LaCd3Bi3 in R-3, no. 148 / DFT (r2SCAN) / computed Eg 0.0 eV
BeF2 in P6222, no. 180 / DFT (r2SCAN) / formation enthalpy -3.5 eV per atom [measured: BeF2 (quartz type, P3121): formation enthalpy -1026.8 kJ/mol (298 K)]